DFT results

Q: What does PBEsol on HSE06 geometries give for the complex formed by a substitutional nitrogen impurity at the oxygen site and a substitutional nitrogen impurity at the oxygen site (N$_{O}$–N$_{O}$) in rutile stannic oxide [No. 136] (charge -1, spin 1/2, about Cs symmetry, nucleus: Sn with 5 O at 2.04 to 2.09 Å and 1 N at 2.10 Å, 2.1 Å from the atom with the most spin) (remark: the isotropic part lacks core polarization)?
A: The isotropic component of the tin-119 hyperfine tensor is 272 MHz and the anisotropic part (A∥ − a)/2 of the ¹¹⁹Sn hyperfine interaction is 6.14 MHz.

Task: estimate the DFT-r2SCAN result for the (10-11) surface of Mg [P63/mmc] (17.0 Å slab, relaxed in the 1×1 cell, cut between atomic planes 2.02 Å apart, for the Mg atom 2.40 Å below the outermost atom).
Answer: out-of-plane displacement Δz from the bulk site (positive outward) 0.05 Å, in-plane shift Δr$_{∥}$ from the bulk lattice site 0.01 Å and nearest-neighbour Mg-Mg distance 3.165 Å

Q: What does ωB97M-V/C-PCM//B3LYP-D4 give for the aqueous cleavage of the Si-O bond of Si(OH)3-OH by H3PO4 with H3O⁺ (3 further explicit waters, etchant at 1 mol/L, its parts already together, associative path) (remark: this method missed its lab check)?
A: The ΔG‡(25 °C, largest rise from reactants or any earlier minimum) is 60.2 kJ mol⁻¹ and the log₁₀(k$_{TST}$/s⁻¹) per bond (25 °C, [preassociated etchant] = 1 M) is 2.2.

Q: What does r2SCAN+rVV10 give for OH(ads) on clean Ni(100) (molecular adsorbate, areal density 1.04 nm⁻²)?
A: The net charge of the adsorbed species by Bader partitioning is -0.61 e, the change in surface work function due to the adsorbate is -0.48 eV and the absolute value of the Hirshfeld magnetic moment on the adsorbate is 0.09 μ_B.

Task: estimate the DFT-r2SCAN result for H_i near the interface of Al$_{0.5}$Ga$_{0.5}$N grown pseudomorphically on GaN(0001) (6.3 Å into the Al0.5Ga0.5N from interface 1, the Ga face, (0001), of GaN against Al0.5Ga0.5N, bonded to 1 Ga + 1 N at charge +1, bonded to 2 Al + 1 Ga at charge -1, Fermi level at the VBM of GaN, against H2 molecules) (remark: one site in one model; the H stays a proton, with its electrons on the stack's own atoms; not checked against measurements).
Answer: formation energy (q = 0) 2.90 eV

Q: What does DFT-HSE06 give for an N vacancy with added 2 H near the interface of Si3N4 on the polar faces of GaN (1.4 Å into the GaN from interface 1, the Ga face, (0001), of GaN against Si3N4) (remark: one site in one model; one charge is only metastable; its depth differs with its charge; this method missed its lab check)?
A: The +1/0 trap level above the GaN valence band edge is 3.53 eV, the +1/-1 trap level above the GaN valence band edge is 3.44 eV and the 0/-1 trap level above the GaN valence band edge is 3.35 eV.

Task: estimate the HSE06 ΔSCF on r2SCAN geometries result for an O atom (neighbours Ga at 1.86 Å (which has 4 O), Ga at 2.02 Å (5 O), In at 2.12 Å (6 O), In at 2.18 Å (6 O)) in amorphous InGaZnO_x (In/Ga/Zn molar ratio 3/2/1) (defect-free, melt-quenched sample 5) (remark: not checked against measurements; a learned potential made the glass).
Answer: O 1s XPS binding energy shift vs. the mean over O atoms in the defect-free film 0.42 eV

Q: What does DFT-HSE06 give for a palladium interstitial defect (Pd$_{i}$) in ordered ZnSe$_{0.25}$S$_{0.75}$ [No. 215] (ordered alloy) (remark: a lower state may be missing; less sure for a partly filled d or f shell; the host's gap may be too narrow; this method missed its lab check)?
A: The (1+/0) level relative to the valence band maximum is 0.97 eV and the (1+/0) level's depth below the conduction band minimum is 2.07 eV.

Q: What does r2SCAN+rVV10//rev-vdW-DF2 give for Si$_{2}$H$_{6}$* → SiH$_{3}$SiH$_{2}$* + H* on Ni/Si-terminated NiSi(111) with 1.7 preadsorbed CH$_{2}$CHCH$_{2}$ per nm² (surface cell area 1.16 nm²) (remark: the same calculation in rev-vdW-DF2 missed its lab check on clean surfaces' barriers; an adsorbed state may be short-lived; it may split as it lands; the top lies below the separated reactants or products)?
A: The intrinsic activation energy of the surface step, from the adsorbed reactant is -0.06 eV.

Task: estimate the DD-r2SCAN result for Ni on Ti's site in tetragonal SrTiO3 [I4/mcm] (net spin 0 μB at charge 0 and 1 μB at charge -1) (remark: one charge is never the lowest (negative U); depends on the cell's size; may include a distortion of the host itself; from an extrapolated curve; such barriers missed their lab check, and real ones can be far lower).
Answer: classical electron-capture energy barrier from the crossing of the configuration-coordinate curves, initial charge 0 0.46 eV

Q: What does r2SCAN+rVV10//rev-vdW-DF2 give for Al(CH$_{3}$)$_{2}$Cl* → Al(CH$_{3}$)$_{2}$* + Cl* on Al/Co-terminated CoAl(110) with 6.6 preadsorbed CH$_{3}$ per nm² (surface cell area 0.91 nm²) (remark: this method puts whole depositions too far uphill; the layer rearranges into a higher form than its reference, and a lower one may exist; an adsorbed state may be short-lived; the slab's lower magnetic state isn't used)?
A: The energy change of the surface reaction, each species adsorbed on its own is 0.35 eV.

Q: What does r2SCAN+rVV10//rev-vdW-DF2 give for the reaction Cu(hfac)(cod)(g) + 11/6 [AlH(CH3)2]3(g) → CuAl2(s) + AlH2(hfac)(g) + 5/2 Al(CH3)3(g) + cod(g) + 7/2 CH4(g) (cod: 1,5-cyclooctadiene, hfac: hexafluoroacetylacetonate) (remark: this method missed its lab check, putting depositions too far uphill)?
A: The reaction energy (electronic) is -1.39 eV, the Gibbs free energy of reaction at 200 °C and 1 bar partial pressure of each gas is -4.66 eV, the Gibbs free energy of reaction at 300 °C and 1 bar partial pressure of each gas is -5.34 eV and the Gibbs free energy of reaction at 400 °C and 1 bar partial pressure of each gas is -5.99 eV.

Task: estimate the transition-state theory on PBE0-D3(BJ) on r2SCAN+rVV10 geometries result for one triplet O2 molecule in Y$_{2}$Si$_{2}$O$_{7}$ in the amorphous state (remark: not checked against measurements; a learned potential made the glass; the search can miss sites where the gas takes an electron or reacts; uncertain by an order of magnitude or more; a real film may be far more permeable; in some cells a lower path may be missing, or what the saddle joins is unconfirmed, or the barrier is only a lower bound for its path, or the gas is partly an ion, which semilocal DFT favours, or some of the gas's spin passes to the glass, or one of the path's saddles is unconfirmed, so the barrier may be too low, or the top is approximate, as no saddle converged).
Answer: log10 permeability in mol/(m s Pa) at 25 °C (dilute-gas limit, median of 5 cells) -69.8, log10 permeability in mol/(m s Pa) at 200 °C (dilute-gas limit, median of 5 cells) -49.8, log10 permeability in mol/(m s Pa) at 400 °C (dilute-gas limit, median of 5 cells) -39.6 and log10 permeability in mol/(m s Pa) at 900 °C (dilute-gas limit, median of 5 cells) -29.2

Task: estimate the harmonic transition-state theory on r2SCAN+rVV10//rev-vdW-DF2 result for the reaction Rh(acac)(cod)* → Rh(cod)* + acac* on Rh(211) precovered with 7.9 O per nm² (1.78 nm² cell, acac: acetylacetonate, cod: 1,5-cyclooctadiene) (remark: the same calculation in rev-vdW-DF2 missed its lab check on clean surfaces' barriers; the surface itself rearranges; only an estimate, as no saddle converged; the slab's lower magnetic state isn't used; may be too fast, as any rise to the separated fragments isn't counted).
Answer: decadic logarithm of the forward rate coefficient in s⁻¹ at 200 °C 9.3, decadic logarithm of the forward rate coefficient in s⁻¹ at 300 °C 10.2 and decadic logarithm of the forward rate coefficient in s⁻¹ at 400 °C 10.8

Task: estimate the DFT-r2SCAN result for an O atom (bonded to 2 In and 2 Zn; 1.84 Å from the defect) at interstitial H (charge +1; as a hydroxyl; nearest metals In at 2.4 Å, Zn at 2.4 Å, In at 2.7 Å, Zn at 2.7 Å and In at 2.7 Å) in amorphous In-Zn oxide (In:Zn = 1:1) (remark: such values missed their lab check; a learned potential made the glass).
Answer: ¹⁷O quadrupole coupling C_Q (eQV_zz/h) -2.57 MHz and EFG tensor asymmetry 0.70

Task: estimate the transition-state theory on HSE06-D3(BJ)//r2SCAN+rVV10 result for the reaction Ga-N-H* + Ti(NMe2)4 → Ga-N-Ti(NMe2)3* + HNMe2 (next cycle's ligand exchange; following N-H* + GaMe3 → N-GaMe2* + CH4 and then N-GaMe2* + NH3 → N-GaMe(NH2)* + CH4 and then N-GaMe(NH2)* + NH3 → N-Ga(NH2)2* + CH4; the grafted Ga is bonded to one N and one NH2 of the surface) on β-Si3N4(0001) with 6.0 NH2 and 6.0 NH per nm² (1.50 nm² cell) (remark: r2SCAN+rVV10 missed its lab check on barriers).
Answer: decadic logarithm of the unimolecular rate constant (s⁻¹) for reaction of the adsorbed complex at 100 °C 3.1, decadic logarithm of the unimolecular rate constant (s⁻¹) for reaction of the adsorbed complex at 200 °C 5.1, decadic logarithm of the unimolecular rate constant (s⁻¹) for reaction of the adsorbed complex at 300 °C 6.5 and decadic logarithm of the unimolecular rate constant (s⁻¹) for reaction of the adsorbed complex at 400 °C 7.5

Task: estimate the HISS result for O at an interstitial site near the interface between (001)-oriented bixbyite In$_{2}$O$_{3}$ and an amorphous Al$_{2}$O$_{3}$ overlayer (5.0 Å into the amorphous Al2O3 from interface 1, bonded to 2 Al + 1 O at charge 0, bonded to 3 Al at charge -2, Fermi level at the VBM of bixbyite In2O3, against O2 molecules) (remark: one site in one model; not checked against measurements).
Answer: formation energy (q = 0) 1.00 eV

Q: What does RPBE-D3//r2SCAN+rVV10 give for MoF$_{6}$ on aminated monoclinic-phase HfO$_{2}$(001), 3.8 μ₂-NH$_{2}$ and 3.8 μ₂-OH per nm² (molecular adsorbate, areal density 0.95 nm⁻²) (remark: not checked against measurements; the surface is metastable, as it has a lower form; at best metastable, as a reacted form is lower in r2SCAN+rVV10)?
A: The E$_{slab}$+ads − E$_{slab}$ − E$_{ads}$,free is -0.54 eV.

Task: estimate the DFT-HSE06 result for a substitutional tantalum impurity at the cadmium site (Ta$_{Cd}$) in zincblende cadmium telluride.
Answer: nearest-neighbour Ta–Te distance, charge state +3 2.60 Å, Ta off-site displacement, q = +3 0.05 Å, nearest-neighbour Ta–Te distance, charge state +2 2.68 Å and Ta off-site displacement, q = +2 0.04 Å

Task: estimate the HSE06 ΔSCF on r2SCAN+rVV10 geometries result for an N atom (bonded to 2 C and Hf, and to La of the surface; one of 3 alike) of intact adsorbed HfCp(NMe2)3 on bare hexagonal La$_{2}$O$_{3}$(0001) surface (surface coverage 0.83 nm⁻²) (remark: its lab check passed, but had no case like this; a little less sure, as it converged slowly).
Answer: BE(N 1s) relative to E$_{vac}$ of the surface prior to adsorption (single-line experimental calibration) 402.53 eV

Task: estimate the DFT-r2SCAN result for AlN (wurtzite), Zn content 8.33% and Zr content 8.33% of cation sites (Al$_{40}$Zn$_{4}$Zr$_{4}$N$_{48}$ SQS (one configuration), (0001) film strained biaxially by -1%, homogeneous +P to -P or reverse switching through the layered hexagonal structure) (remark: not checked against measurements).
Answer: activation barrier for ferroelectric switching 431.2 meV per formula unit, ΔE(reversed − initial), same dopant site occupancy 2.6 meV per formula unit and P$_{s}$ = ΔP/2 along the c axis 130.2 μC/cm²

Q: What does ωB97M-V/C-PCM//B3LYP-D4 give for Si–Si bond oxidation by H$_{2}$O$_{2}$ in the presence of NH$_{3}$ in water (SiF$_{3}$-SiH$_{3}$ cluster model of Si) (3 additional explicit waters, 1 M preassociated etchant, alternative (not the lowest) path, multistep oxidation) (remark: this method missed its lab check)?
A: The ΔG‡(25 °C, largest rise from reactants or any earlier minimum) is 40.7 kJ mol⁻¹.

Q: What does DFT-r2SCAN give for a Zn atom (bonded to 4 O; 2.69 Å from the defect) at an O vacancy holding two H (charge 0; as two H on metals; the missing O was bonded to 2 In and 2 Zn; nearest metals Zn at 1.9 Å, In at 2.2 Å, In at 2.5 Å, Zn at 2.7 Å and Zn at 3.6 Å) in amorphous indium-zinc oxide (1:5 In:Zn) (remark: such values missed their lab check; a learned potential made the glass; the sign means little, as η is near 1)?
A: The zinc-67 quadrupolar coupling C_Q is -25.4 MHz and the EFG tensor asymmetry is 0.99.

Task: estimate the DFT-HSE06 result for Zn on Si's site next to Zn on Si's site in diamond cubic Si [Fd-3m] (in its lowest form at each charge).
Answer: shift of the defect formation energy on -1.5% hydrostatic volume change, q = -1, Fermi level pinned at the valence band maximum 61 meV, shift of the defect formation energy on +1.5% hydrostatic volume change, q = -1, Fermi level pinned at the valence band maximum -67 meV, change in defect formation energy at -2% biaxial strain in the (001) plane, most favorable orientation, charge state -1, Fermi level at the VBM -113 meV, change in defect formation energy at +2% biaxial strain in the (001) plane, most favorable orientation, charge state -1, Fermi level at the VBM -361 meV, formation energy at -1% strain under [110] uniaxial stress relative to the unstrained crystal, charge state -1, energetically most favourable orientation, Fermi level at the valence band maximum -118 meV and formation energy at +1% strain under [110] uniaxial stress relative to the unstrained crystal, charge state -1, energetically most favourable orientation, Fermi level at the valence band maximum -146 meV